Formula & Symmetry & System & Theory & Remark & Result \\
\hline
HfSTe & - & freestanding sheet, +1.2% biaxial strain in its plane & PBEsol & - & near-Fermi-level density of states (DOS, window half-width ≈ 0.2 eV) 0.198 states/eV per atom; strain energy per atom 1.988 meV per atom; average in-plane stress (tensile positive) 0.848 N/m \\
CrTiCa$_{2}$O$_{6}$ & P4/mmm, no. 123 & - & PBE & - & near-Fermi-level density of states (DOS, window half-width ≈ 0.2 eV) 0.311 states/eV per atom; spin polarisation of the electronic states near the Fermi level 99.41 %; highest spin moment of any atom 1.826 μB \\
L12 Ni$_{3}$Ge & - & at 6 GPa & AM05 & doubtful & near-Fermi-level density of states (DOS, window half-width ≈ 0.2 eV) 0.474 states/eV per atom \\
CuTa & R-3m, no. 166 & - & rSCAN & - & near-Fermi-level density of states (DOS, window half-width ≈ 0.2 eV) 0.719 states/eV per atom; ⟨v$_{F}$⟩ 5.574 10⁵ m/s \\
NiCu3 & R-3m & +2% biaxial strain in the (0001) plane, other dimensions held & LDA & - & near-Fermi-level density of states (DOS, window half-width ≈ 0.2 eV) 0.506 states/eV per atom; ⟨v$_{F}$⟩ 5.518 10⁵ m/s; strain energy per atom 12.40 meV per atom; average in-plane stress (tensile positive) 8.943 GPa \\
WNb6 & Fmmm & -2.4% uniaxial strain along [100] & PBE & - & near-Fermi-level density of states (DOS, window half-width ≈ 0.2 eV) 1.131 states/eV per atom \\
SnCu$_{2}$Ir & R3m, no. 160 & at 2.5 GPa & r²SCAN & - & near-Fermi-level density of states (DOS, window half-width ≈ 0.2 eV) 0.253 states/eV per atom \\
Cd2AsBr & P-6m2 & - & revTPSS & - & near-Fermi-level density of states (DOS, window half-width ≈ 0.2 eV) 0.225 states/eV per atom; ⟨v$_{F}$⟩ 4.150 10⁵ m/s \\